Ge3Si [P-6m2], -1% uniaxial strain along [0001] | PET-OMAD-S (machine-learned potential) | average volume per atom: 21.9 Å³ per atom
GeSb2S4, free-standing 2D crystal, on the lattice of GeSb2Se4 | revPBE (remark: doubtful) | workfunction: 6.35 eV
AlScTa2O8 [I-4] | PBE (remark: doubtful) | electron effective mass m*: 1.42 m0
YInN2 [P4/nmm] | SevenNet-0 (machine-learned potential) | average volume per atom: 13.9 Å³ per atom
PtSnS2Se2 [Pm], +1.5% biaxial strain in the (001) plane | PET-OMAD-S+D3(BJ) (machine-learned potential) (remark: doubtful: it relaxed to a cell whose proportions differ from the given one's by over 8%) | average volume per atom: 19.7 Å³ per atom
Ga6Se7 [P2_1/m], at 8 GPa | PET-OMat-S (machine-learned potential) | average volume per atom: 19.6 Å³ per atom
Mg2Sb3AsO12 [Cmm2] | r²SCAN | average volume per atom: 10.7 Å³ per atom
TiWAl6 [Cmmm] | r²SCAN | mean density of states in a window of roughly ±0.2 eV centred on E_F: 0.214 states/eV per atom